Relaxed structures from a DFT study of interstitial H near the interface of Al2O3 on Si(001)

They can include metastable forms and reference structures, such as a clean host or a free molecule. Learned potentials proposed many of the starting structures, and made any amorphous part.

A periodic cell (Al54H5O93Si104, charge -1), relaxed in r2SCAN:
256
Lattice="10.8885 0 0 0 10.8885 0 0.0498 0.3116 31.9149" pbc="T T T"
O 1.443 4.234 0.036
O 4.037 7.088 0.101
Si 8.366 2.573 0.547
Si 0.232 5.287 0.525
Si 5.107 5.914 0.528
Si 6.006 10.42 0.493
Si 7.741 8.754 0.634
Si 10.698 0.435 0.676
Si 2.561 3.181 0.686
Si 3.042 8.248 0.71
Si 6.869 1.328 1.84
Si 1.384 6.953 1.802
Si 6.809 6.965 1.834
Si 9.565 4.157 1.874
Si 9.499 9.689 1.877
Si 1.436 1.541 1.951
Si 4.107 4.331 1.973
Si 4.314 9.67 1.997
Si 5.52 2.834 3.149
Si 2.848 0.15 3.231
Si 8.21 5.585 3.162
Si 0.041 8.308 3.17
Si 8.214 0.129 3.344
Si 0.014 2.849 3.317
Si 2.714 5.652 3.305
Si 5.549 8.262 3.369
Si 6.864 4.21 4.543
Si 1.427 9.667 4.549
Si 4.164 1.532 4.597
Si 1.392 4.24 4.64
Si 9.567 6.951 4.561
Si 9.577 1.492 4.679
Si 4.115 6.95 4.67
Si 6.891 9.634 4.704
Si 0.084 0.12 5.963
Si 5.502 0.153 5.988
Si 2.783 2.871 5.967
Si 8.207 2.884 5.976
Si 0.033 5.606 5.97
Si 5.503 5.556 5.95
Si 2.762 8.331 5.979
Si 8.258 8.278 6.015
Si 1.427 1.492 7.332
Si 4.148 4.22 7.327
Si 9.572 4.238 7.339
Si 6.861 6.916 7.339
Si 1.413 6.958 7.337
Si 4.128 9.678 7.344
Si 9.624 9.661 7.343
Si 6.868 1.513 7.351
Si 2.773 0.137 8.711
Si 8.254 0.141 8.691
Si 0.047 2.854 8.684
Si 5.502 2.878 8.696
Si 2.794 5.587 8.681
Si 8.226 5.583 8.717
Si 0.075 8.315 8.711
Si 5.502 8.302 8.69
Si 4.151 1.502 10.034
Si 1.418 4.222 10.026
Si 6.889 9.662 10.044
Si 9.589 1.5 10.092
Si 6.874 4.217 10.073
Si 4.154 6.933 10.07
Si 9.586 6.975 10.056
Si 1.413 9.666 10.093
Si 5.557 0.183 11.374
Si 2.77 2.841 11.371
Si 0.059 5.599 11.374
Si 5.558 5.602 11.443
Si 2.782 8.29 11.425
Si 8.244 8.324 11.446
Si 0.041 0.12 11.474
Si 8.195 2.844 11.456
Si 4.18 4.165 12.689
Si 9.568 4.27 12.727
Si 4.214 9.685 12.671
Si 1.424 1.509 12.781
Si 1.396 6.925 12.779
Si 6.877 1.457 12.87
Si 6.931 6.96 12.852
Si 9.516 9.706 12.881
Si 10.904 2.925 14.049
Si 2.845 5.514 14.005
Si 2.878 10.992 14.047
Si 5.57 8.43 14.103
Si 5.465 2.843 14.158
Si 8.286 5.558 14.238
Si 10.881 8.269 14.151
Si 8.266 0.247 14.363
Si 4.179 6.979 15.24
Si 1.465 9.648 15.336
Si 1.472 4.196 15.359
Si 6.812 4.192 15.536
Si 4.114 1.468 15.565
Si 9.609 6.942 15.688
Si 6.814 9.704 15.698
Si 9.667 1.895 15.778
Si 0.545 0.591 16.387
Si 2.17 2.293 16.561
Si 5.692 5.912 16.636
Si 2.7 8.136 16.588
Si 0.54 5.812 16.743
H 10.574 2.865 16.784
Si 7.973 8.104 17.026
Si 5.577 0.389 17.094
Si 7.889 2.729 17.076
O 1.593 7.03 17.136
O 6.854 6.904 17.301
O 6.915 1.372 17.541
H 0.277 0.304 17.832
H 4.895 5.377 17.759
O 3.594 8.731 17.786
O 2.204 2.36 18.233
O 0.446 5.091 18.216
O 8.501 8.745 18.413
O 8.177 3.357 18.515
O 5.166 0.33 18.742
Al 1.6 0.836 19.24
Al 1.041 3.611 19.192
O 1.521 10.002 19.309
Al 6.989 0.881 19.411
Al 3.703 8.277 19.445
O 8.754 0.608 19.608
O 2.489 4.648 19.599
O 5.41 7.619 19.592
O 0.338 2.036 19.684
O 5.432 4.674 19.845
Al 1.149 6.028 19.75
O 7.901 5.618 19.873
Al 8.629 9.639 19.938
Al 6.241 6.162 20.007
O 2.239 7.455 20.004
O 10.683 7.194 20.121
Al 7.551 3.777 20.163
O 6.534 2.264 20.352
Al 0.847 8.762 20.358
O 6.889 10.165 20.354
Al 4.413 11.077 20.421
O 2.873 1.04 20.495
Al 9.814 1.605 20.616
Al 3.896 4.404 20.566
O 0.26 4.65 20.564
Al 9.104 6.629 20.703
O 4.261 9.381 20.723
O 10.16 9.624 20.805
Al 6.003 8.698 20.978
O 8.067 8.105 21.095
O 9.034 3.127 21.17
O 4.108 3.024 21.642
O 6.09 6.616 21.774
O 5.184 0.71 21.952
Al 2.788 1.882 22.044
O 3.396 5.481 21.999
O 10.578 0.929 22.051
Al 5.818 2.478 22.083
O 6.899 4.043 22.068
Al 10.406 4.421 22.125
O 1.363 9.195 22.119
O 9.064 5.687 22.239
O 1.505 3.091 22.392
Al 10.634 10.03 22.512
Al 4.639 6.455 22.739
O 6.199 9.119 22.753
O 7.338 1.654 22.93
Al 8.194 8.436 22.889
Al 6.647 10.913 22.909
Al 8.304 3.102 22.971
Al 2.158 4.628 22.963
O 0.703 5.588 23.043
Al 7.21 5.568 23.091
O 9.982 8.296 23.185
O 2.156 0.871 23.328
O 3.968 7.945 23.271
O 8.332 10.205 23.265
O 10.048 3.168 23.449
Al 2.414 8.747 23.408
Al 0.412 1.813 23.498
Al 10.889 6.973 23.933
O 5.269 2.722 23.978
O 5.473 5.567 23.983
O 7.643 7.138 23.961
O 10.747 10.799 24.25
O 7.931 4.338 24.313
Al 4.97 9.159 24.279
O 2.973 4.132 24.433
O 5.717 10.809 24.513
O 1.452 7.815 24.572
Al 4.738 4.203 24.703
O 3.179 9.732 24.737
Al 9.129 10.468 24.84
Al 2.116 0.427 25.077
Al 5.056 1.407 25.09
O 1.02 2.05 25.293
O 10.245 6.144 25.352
Al 8.86 5.052 25.587
Al 7.391 7.668 25.644
O 3.424 1.555 25.692
O 5.702 8.277 25.653
O 8.548 9.033 25.713
Al 2.306 3.141 25.843
O 8.552 0.597 26.191
Al 1.995 8.435 26.185
O 7.718 6.093 26.45
O 1.418 10.212 26.438
O 4.493 4.339 26.484
O 5.86 2.001 26.566
O 1.842 4.893 26.577
O 9.861 4.216 26.811
O 3.461 7.43 26.759
Al 0.271 5.741 26.909
Al 3.392 5.697 27.059
Al 7.345 1.362 27.174
O 0.791 7.515 27.177
Al 5.179 8.105 27.422
Al 8.22 9.745 27.37
O 2.738 2.878 27.724
Al 4.722 2.859 27.678
O 7.237 8.285 27.695
Al 0.399 10.856 27.744
Al 9.662 2.972 27.993
O 9.928 9.718 27.971
O 7.95 2.642 28.173
Al 7.608 6.586 28.174
O 7.044 10.883 28.219
O 10.606 1.514 28.334
O 5.644 6.533 28.262
O 4.671 9.419 28.385
O 9.426 6.889 28.54
Al 10.64 8.126 28.483
O 0.501 5.229 28.68
O 4.426 1.348 28.782
Al 1.895 4.192 28.833
O 3.312 5.27 28.842
Al 2.696 1.538 28.947
O 1.793 10.937 28.928
O 5.596 3.769 28.957
Al 5.447 10.747 29.122
O 7.952 5.219 29.294
Al 4.994 5.391 29.416
Al 7.279 3.63 29.531
Al 9.805 5.406 29.619
O 9.894 3.51 29.68
O 1.635 2.697 29.875
O 0.572 8.572 29.883
Al 10.845 2.074 30.178
Al 1.405 9.936 30.372
O 5.705 10.91 30.839
O 0.397 0.426 31.025
O 5.527 5.548 31.03
O 7.532 3.152 31.153
O 10.287 6.009 31.169
H 8.209 8.689 31.163
H 3.419 2.87 31.515
O 2.628 9.612 31.495
O 9.786 1.98 31.878

A periodic cell (Al54H5O93Si104, charge -1), relaxed in r2SCAN:
256
Lattice="10.8885 0 0 0 10.8885 0 0.0498 0.3116 31.9149" pbc="T T T"
O 1.417 4.225 0.057
O 4.005 7.088 0.106
Si 8.348 2.582 0.534
Si 0.214 5.29 0.532
Si 5.081 5.917 0.526
Si 5.985 10.427 0.486
Si 7.711 8.754 0.633
Si 10.677 0.449 0.663
Si 2.536 3.173 0.701
Si 3.019 8.252 0.719
Si 6.846 1.335 1.83
Si 1.36 6.955 1.809
Si 6.778 6.966 1.837
Si 9.536 4.161 1.873
Si 9.476 9.694 1.863
Si 1.404 1.539 1.964
Si 4.083 4.332 1.976
Si 4.293 9.674 1.998
Si 5.489 2.828 3.147
Si 2.815 0.141 3.234
Si 8.175 5.58 3.163
Si 0.006 8.307 3.168
Si 8.184 0.127 3.335
Si 10.865 2.847 3.321
Si 2.684 5.648 3.309
Si 5.517 8.259 3.371
Si 6.828 4.203 4.544
Si 4.13 1.525 4.597
Si 1.357 4.236 4.641
Si 9.53 6.947 4.561
Si 1.39 9.66 4.552
Si 9.537 1.487 4.68
Si 4.081 6.946 4.673
Si 6.859 9.632 4.699
Si 5.463 5.544 5.95
Si 0.04 0.11 5.964
Si 5.463 0.141 5.986
Si 2.741 2.859 5.966
Si 8.163 2.873 5.979
Si 10.882 5.598 5.972
Si 2.72 8.32 5.982
Si 8.214 8.269 6.012
Si 1.383 1.481 7.332
Si 4.105 4.208 7.326
Si 9.531 4.226 7.34
Si 1.37 6.948 7.344
Si 6.818 6.903 7.338
Si 9.577 9.648 7.341
Si 4.087 9.665 7.344
Si 6.82 1.5 7.354
Si 2.724 0.118 8.709
Si 8.202 0.121 8.69
Si 10.89 2.838 8.689
Si 5.447 2.86 8.7
Si 2.748 5.569 8.684
Si 8.181 5.568 8.715
Si 0.024 8.304 8.713
Si 5.449 8.277 8.691
Si 4.086 1.487 10.038
Si 1.371 4.208 10.033
Si 6.835 9.639 10.039
Si 9.542 1.473 10.09
Si 6.822 4.202 10.068
Si 4.102 6.909 10.081
Si 9.536 6.96 10.057
Si 1.368 9.647 10.094
Si 5.469 0.132 11.358
Si 2.706 2.822 11.391
Si 8.144 2.82 11.441
Si 5.517 5.582 11.45
Si 10.902 5.589 11.378
Si 2.722 8.265 11.433
Si 8.175 8.291 11.445
Si 10.89 10.992 11.479
Si 4.13 4.148 12.695
Si 9.514 4.254 12.71
Si 4.165 9.624 12.688
Si 6.794 1.423 12.817
Si 1.367 1.489 12.818
Si 1.34 6.904 12.812
Si 6.844 6.968 12.868
Si 9.489 9.65 12.861
Si 2.816 5.506 14.026
Si 2.813 10.935 14.05
Si 5.398 2.783 14.143
Si 10.817 2.92 14.081
Si 8.229 5.545 14.2
Si 10.815 8.235 14.215
Si 5.601 8.506 14.165
Si 8.14 11.025 14.271
Si 4.148 7.036 15.202
Si 1.456 4.147 15.371
Si 1.384 9.654 15.391
Si 9.461 1.654 15.543
Si 6.793 4.138 15.464
Si 4.073 1.383 15.557
Si 9.557 6.826 15.734
Si 7.051 9.769 16.034
Si 0.419 0.595 16.443
Si 5.556 5.775 16.534
Si 2.162 2.233 16.579
Si 2.657 8.126 16.619
Si 0.536 5.747 16.773
H 8.159 10.408 16.952
Si 5.586 0.421 17.142
Si 7.898 2.761 17.055
O 1.57 6.985 17.158
Si 7.925 7.898 17.157
O 6.749 6.621 17.489
O 6.828 1.531 17.565
H 4.703 5.188 17.595
O 3.586 8.707 17.793
H 0.115 0.296 17.869
O 2.249 2.325 18.244
O 0.467 5.004 18.233
O 8.239 3.431 18.46
O 8.449 8.439 18.595
O 5.189 0.333 18.778
Al 1.662 0.843 19.318
Al 1.172 3.613 19.259
Al 6.392 6.215 19.318
O 1.54 10.021 19.28
Al 7.008 0.883 19.432
O 2.621 4.692 19.524
O 5.451 7.644 19.544
Al 3.761 8.287 19.462
O 8.775 0.604 19.598
O 0.386 2.053 19.686
O 5.588 4.734 19.71
Al 1.223 6.047 19.743
O 7.99 5.683 19.801
O 2.284 7.479 19.998
Al 8.627 9.622 19.972
Al 7.55 3.86 20.142
O 10.74 7.194 20.108
O 6.597 2.296 20.34
Al 0.886 8.776 20.353
O 6.892 10.154 20.369
O 2.953 1.016 20.527
Al 4.05 4.49 20.503
Al 4.489 11.021 20.472
Al 9.832 1.639 20.601
O 0.443 4.654 20.614
Al 9.117 6.721 20.672
O 4.312 9.334 20.782
O 10.197 9.638 20.786
O 9.07 3.186 21.116
Al 6.085 8.553 21.055
O 8.116 8.167 21.165
O 4.209 3.081 21.554
O 6.125 6.748 21.788
O 3.464 5.519 21.945
O 5.215 0.755 21.979
O 10.611 0.959 22.034
O 6.934 4.102 22.026
Al 2.943 1.902 22.06
Al 5.881 2.521 22.063
Al 10.434 4.511 22.102
O 1.403 9.22 22.104
O 9.103 5.747 22.185
O 1.634 3.088 22.385
Al 10.675 10.059 22.504
Al 4.683 6.511 22.714
O 6.262 9.169 22.806
O 7.385 1.711 22.917
Al 8.352 3.167 22.931
Al 2.213 4.67 22.906
Al 8.237 8.492 22.946
Al 6.696 10.957 22.934
O 0.754 5.632 23.035
Al 7.22 5.651 23.027
O 10.028 8.342 23.195
O 2.234 0.881 23.308
O 3.998 7.983 23.294
O 8.398 10.271 23.278
Al 0.501 1.886 23.428
O 10.114 3.228 23.38
Al 2.451 8.794 23.41
O 5.275 2.758 23.948
Al 0.048 7.014 23.932
O 5.508 5.604 23.958
O 7.709 7.165 23.983
O 10.832 10.81 24.245
O 7.978 4.395 24.261
Al 5.011 9.195 24.289
O 3.003 4.204 24.408
O 5.751 10.857 24.531
O 1.488 7.857 24.571
Al 4.767 4.25 24.678
O 3.204 9.761 24.765
Al 9.208 10.512 24.848
Al 2.117 0.461 25.059
Al 5.067 1.451 25.076
O 1.05 2.105 25.237
O 10.275 6.184 25.343
Al 8.88 5.099 25.559
O 3.438 1.6 25.678
Al 7.427 7.703 25.655
O 5.739 8.311 25.663
O 8.582 9.078 25.709
Al 2.333 3.188 25.805
O 8.607 0.643 26.191
Al 2.035 8.485 26.176
O 1.44 10.259 26.447
O 5.885 2.046 26.545
O 4.514 4.375 26.464
O 7.742 6.119 26.452
O 1.859 4.922 26.57
O 9.876 4.252 26.791
O 3.492 7.463 26.756
Al 0.29 5.779 26.897
Al 3.41 5.73 27.037
Al 7.37 1.397 27.148
O 0.823 7.553 27.17
Al 5.201 8.133 27.418
Al 8.249 9.781 27.366
O 2.759 2.908 27.705
Al 4.74 2.894 27.656
O 7.277 8.317 27.693
Al 0.42 10.887 27.749
Al 9.681 3.006 27.972
O 9.952 9.75 27.977
O 7.97 2.674 28.158
Al 7.633 6.615 28.173
O 7.062 10.92 28.198
O 10.632 1.552 28.322
O 5.677 6.571 28.27
O 4.693 9.447 28.381
O 9.454 6.914 28.534
Al 10.667 8.154 28.475
O 0.517 5.255 28.67
O 4.448 1.381 28.765
Al 1.916 4.221 28.795
O 3.331 5.302 28.821
Al 2.718 1.572 28.93
O 5.615 3.801 28.938
O 1.813 10.97 28.938
Al 5.466 10.781 29.105
O 7.971 5.249 29.297
Al 5.009 5.419 29.403
Al 7.296 3.657 29.513
Al 9.824 5.431 29.61
O 9.905 3.536 29.67
O 1.655 2.734 29.857
O 0.587 8.598 29.884
Al 10.866 2.107 30.16
Al 1.413 9.966 30.372
O 5.702 10.926 30.831
O 0.398 0.457 31.018
O 5.511 5.559 31.03
O 7.523 3.167 31.138
O 10.288 6.024 31.17
H 8.174 8.684 31.162
H 3.393 2.849 31.538
O 2.612 9.632 31.517
O 9.771 1.996 31.872

A periodic cell (Al54H5O93Si104, charge -1), relaxed in r2SCAN:
256
Lattice="10.8885 0 0 0 10.8885 0 0.0498 0.3116 31.9149" pbc="T T T"
O 1.424 4.219 0.056
O 4.018 7.081 0.106
Si 8.364 2.572 0.545
Si 0.222 5.285 0.531
Si 5.091 5.909 0.528
Si 5.996 10.421 0.495
Si 7.723 8.75 0.638
Si 10.689 0.438 0.67
Si 2.546 3.171 0.699
Si 3.029 8.244 0.714
Si 6.856 1.331 1.837
Si 1.368 6.952 1.808
Si 6.787 6.963 1.838
Si 9.547 4.16 1.877
Si 9.484 9.69 1.872
Si 1.415 1.537 1.963
Si 4.09 4.329 1.979
Si 4.298 9.67 1.997
Si 2.825 0.143 3.233
Si 5.499 2.829 3.15
Si 8.184 5.582 3.162
Si 0.017 8.306 3.17
Si 8.193 0.126 3.343
Si 10.877 2.847 3.321
Si 2.692 5.648 3.31
Si 5.525 8.259 3.371
Si 6.836 4.21 4.544
Si 4.136 1.529 4.597
Si 1.363 4.239 4.643
Si 9.536 6.951 4.561
Si 1.397 9.665 4.551
Si 9.547 1.493 4.681
Si 4.087 6.95 4.672
Si 6.863 9.634 4.702
Si 0.051 0.118 5.964
Si 5.468 0.147 5.985
Si 2.749 2.865 5.967
Si 8.174 2.885 5.976
Si 5.47 5.553 5.95
Si 10.886 5.604 5.97
Si 2.727 8.328 5.979
Si 8.223 8.275 6.015
Si 1.39 1.491 7.336
Si 6.827 1.514 7.343
Si 4.11 4.218 7.324
Si 9.537 4.238 7.344
Si 6.822 6.914 7.34
Si 1.374 6.958 7.335
Si 4.088 9.676 7.344
Si 9.583 9.663 7.341
Si 2.729 0.129 8.714
Si 8.209 0.147 8.683
Si 5.456 2.869 8.691
Si 10.899 2.855 8.693
Si 2.75 5.584 8.676
Si 8.181 5.578 8.72
Si 0.031 8.314 8.706
Si 5.456 8.297 8.69
Si 4.098 1.503 10.035
Si 1.381 4.228 10.035
Si 6.838 9.674 10.029
Si 9.54 1.501 10.092
Si 6.82 4.207 10.069
Si 4.101 6.928 10.069
Si 9.543 6.976 10.052
Si 1.362 9.662 10.095
Si 5.49 0.169 11.371
Si 2.728 2.843 11.384
Si 5.498 5.584 11.433
Si 10.904 5.607 11.376
Si 2.72 8.276 11.427
Si 8.189 8.335 11.42
Si 10.88 0.124 11.474
Si 8.147 2.847 11.459
Si 4.139 4.157 12.718
Si 9.514 4.291 12.724
Si 4.139 9.675 12.669
Si 1.377 1.507 12.786
Si 1.338 6.923 12.807
Si 6.871 6.967 12.797
Si 6.798 1.465 12.857
Si 9.48 9.681 12.871
Si 10.817 2.907 14.047
Si 2.773 5.487 14.025
Si 5.486 8.376 14.062
Si 2.813 10.989 14.053
Si 5.415 2.828 14.203
Si 8.239 5.633 14.199
Si 10.828 8.275 14.199
Si 8.083 10.996 14.314
Si 4.098 6.963 15.248
Si 1.391 4.161 15.384
Si 1.391 9.688 15.376
Si 9.442 1.644 15.509
Si 6.801 4.254 15.479
Si 4.075 1.406 15.574
Si 9.546 6.96 15.746
Si 6.666 9.609 15.703
Si 0.405 0.612 16.441
Si 2.146 2.256 16.576
Si 5.628 5.893 16.642
Si 2.622 8.125 16.61
Si 0.472 5.779 16.791
Si 8.412 3.31 16.89
H 9.454 4.368 16.853
Si 5.493 0.274 17.144
O 1.525 7.005 17.146
Si 7.865 8.105 17.096
O 6.846 1.136 17.431
O 6.78 6.856 17.386
H 4.818 5.288 17.719
O 3.557 8.654 17.788
H 0.091 0.285 17.857
O 2.247 2.347 18.238
O 0.479 5.032 18.263
O 8.087 3.139 18.517
O 8.315 8.81 18.48
O 4.857 11.017 18.634
Al 7.39 1.522 19.025
Al 1.719 0.846 19.336
Al 1.185 3.61 19.265
O 1.501 10.03 19.302
O 2.618 4.691 19.542
Al 3.706 8.364 19.481
O 8.788 0.646 19.632
O 5.419 7.697 19.593
O 0.408 2.049 19.689
O 5.558 4.714 19.832
O 7.955 5.644 19.822
Al 1.224 6.046 19.765
Al 6.3 6.259 19.93
O 2.253 7.497 20.018
Al 8.502 9.727 20.02
O 10.708 7.175 20.093
Al 7.474 3.881 20.235
O 6.517 2.291 20.315
Al 0.823 8.786 20.357
Al 4.618 11.072 20.393
O 3.014 1.033 20.507
Al 9.887 1.625 20.637
Al 3.998 4.441 20.558
O 0.452 4.633 20.646
Al 9.125 6.677 20.698
O 6.837 10.234 20.713
O 4.27 9.398 20.819
O 10.107 9.612 20.798
O 9.054 3.156 21.114
O 8.058 8.089 21.115
Al 5.978 8.657 21.091
O 4.201 3.085 21.641
O 6.087 6.636 21.738
O 5.095 0.783 22.04
O 10.649 0.91 22.03
O 3.426 5.497 21.979
Al 3.031 1.777 22.104
Al 5.865 2.483 22.095
O 6.942 4.058 22.067
Al 10.438 4.464 22.131
O 1.343 9.193 22.109
O 9.094 5.69 22.201
O 1.68 2.979 22.435
Al 10.601 10.014 22.515
Al 4.651 6.475 22.742
Al 6.703 10.866 22.714
O 7.387 1.639 22.849
Al 8.369 3.078 22.943
Al 2.213 4.58 22.933
Al 8.216 8.414 22.914
O 6.243 9.042 22.86
O 0.752 5.552 23.08
Al 7.244 5.561 23.104
O 10.004 8.252 23.176
O 8.403 10.195 23.207
O 2.25 0.756 23.335
O 3.982 7.965 23.277
O 10.126 3.147 23.378
Al 2.441 8.809 23.392
Al 0.527 1.788 23.45
Al 0.064 6.973 23.941
O 5.352 2.75 23.981
O 5.517 5.576 23.964
O 7.698 7.097 23.979
O 10.754 10.797 24.238
O 8.007 4.319 24.291
Al 5.026 9.168 24.307
O 3.03 4.168 24.437
O 5.791 10.813 24.474
O 1.491 7.845 24.558
Al 4.788 4.217 24.704
O 3.231 9.697 24.814
Al 9.134 10.489 24.815
Al 2.202 0.426 25.099
Al 5.146 1.404 25.061
O 1.1 2.04 25.257
O 10.287 6.153 25.361
Al 8.903 5.056 25.582
O 3.509 1.573 25.67
Al 7.424 7.659 25.651
O 5.739 8.261 25.674
O 8.554 9.046 25.684
Al 2.365 3.143 25.82
O 8.587 0.601 26.192
Al 2.066 8.461 26.159
O 1.459 10.236 26.44
O 4.542 4.347 26.485
O 7.747 6.076 26.45
O 5.915 2.008 26.558
O 1.876 4.88 26.599
O 9.899 4.215 26.806
O 3.506 7.424 26.764
Al 0.309 5.759 26.914
Al 3.431 5.696 27.052
Al 7.385 1.361 27.18
O 0.851 7.531 27.167
Al 5.21 8.094 27.428
Al 8.254 9.747 27.35
O 2.783 2.863 27.702
Al 4.762 2.852 27.661
O 7.292 8.28 27.693
Al 0.425 10.864 27.729
O 9.962 9.718 27.948
Al 9.693 2.978 27.989
O 7.986 2.642 28.179
Al 7.647 6.582 28.172
O 7.078 10.879 28.22
O 10.636 1.521 28.327
O 5.691 6.534 28.277
O 4.708 9.408 28.395
O 9.476 6.878 28.511
Al 10.68 8.13 28.461
O 0.536 5.234 28.683
O 4.462 1.341 28.77
Al 1.931 4.19 28.781
O 3.348 5.265 28.831
Al 2.732 1.535 28.934
O 1.814 10.941 28.932
O 5.629 3.764 28.951
Al 5.48 10.743 29.116
O 7.988 5.224 29.302
Al 5.024 5.384 29.411
Al 7.31 3.634 29.525
Al 9.842 5.409 29.612
O 9.925 3.513 29.68
O 1.671 2.705 29.851
O 0.573 8.579 29.885
Al 10.884 2.082 30.162
Al 1.41 9.943 30.367
O 5.711 10.909 30.84
O 0.407 0.439 31.025
O 5.524 5.541 31.038
O 7.537 3.155 31.151
O 10.291 6.015 31.171
H 8.183 8.682 31.167
H 3.404 2.851 31.535
O 2.618 9.615 31.506
O 9.784 1.984 31.882
